According to r2SCAN meta-GGA, Sc6Ru5Ge (space group Immm, No. 71) has an electronic DOS in a window of about ±0.4 eV centered on the Fermi energy of 0.412 states/eV per atom. At the DFT (PBEsol) level, a neutral Se interstitial in Be2Zn3SSe4 (space group I-4m2) (50-atom cell, from the pure elements) shows an energy of formation of 1.94 eV. According to HSE06 hybrid DFT, AlBiO4 (space group Cmmm, No. 65) has a calculated E_g of 1.47 eV. According to PET-OMat-S (machine-learned potential), Zr3TaW8 (space group P3m1) has a G_VRH of 72.91 GPa, an E_Hill of 195.9 GPa, a highest Γ-point phonon frequency of the simulation cell of 260.5 cm^-1, an energy relative to the composition-weighted average of TaW2 and ZrW2 in their P63/mmc forms of -1.557 meV atom⁻¹, a Poisson's ratio (Voigt–Reuss–Hill average) of 0.344 and a polycrystalline longitudinal elastic wave velocity v_l of 4.601 km s⁻¹.